Computed values

Nb₂MoTaTi₂C₆ (space group C2, #5), -0.5% biaxial strain in the (001) plane
functional: PET-MAD-S 1.6 (machine-learned potential)
strain energy: 0.690 meV/atom
⟨σ∥⟩ (tension positive): -2.163 GPa

LuScTe2BrCl (space group Pmm2), -3% biaxial strain in the (001) plane
functional: PET-OMAD-S+D3(BJ) (machine-learned potential)
strain energy: 16.98 meV/atom
⟨σ∥⟩ (tension positive): -3.370 GPa

CsH₂N (space group Cm, #8), -1% biaxial strain in the (100) plane
functional: GGA-PBEsol
strain energy: 0.216 meV/atom
⟨σ∥⟩ (tension positive): -0.193 GPa

Cu₂SiS₃ (space group Cmc2₁, #36), +1% uniaxial strain along [100]
functional: GGA-PBEsol
strain energy: 0.581 meV/atom
longitudinal stress in uniaxial tension (+) or compression (−): 1.094 GPa